Calculated properties

CCrNZr [#160]; MS1 (remark: not the ground state); formation energy from the elements: -0.8 eV atom⁻¹
Ba2MgTeO6 [Fm-3m]; HSE06; formation energy from the elements: -2.4 eV atom⁻¹
CaAg2Zn2 [I4/mmm]; PBEsol; formation energy from the elements: -0.2 eV atom⁻¹
Br<sub>2</sub>I<sub>2</sub>MoO [#12]; rMS-RPBEl (remark: doubtful: it includes the strain energy of another functional's geometry); formation energy from the elements: -0.5 eV atom⁻¹
H<sub>2</sub>In<sub>2</sub>Sr [#164]; LDA; formation energy from the elements: -0.4 eV atom⁻¹
P<sub>2</sub>S [#11]; rev-vdW-DF2; formation energy from the elements: -0.1 eV atom⁻¹; vs expt.: P4S2 (phase not stated): formation enthalpy = -104 kJ/mol (298 K)
ordered Sn<sub>0.75</sub>Ge<sub>0.25</sub>Te [#156]; rVV10; formation energy from the elements: -0.2 eV atom⁻¹
ordered In<sub>0.2</sub>Ga<sub>0.8</sub>As [#82]; PBEsol+D3 (remark: doubtful: it includes the strain energy of another functional's geometry); formation energy from the elements: -0.3 eV atom⁻¹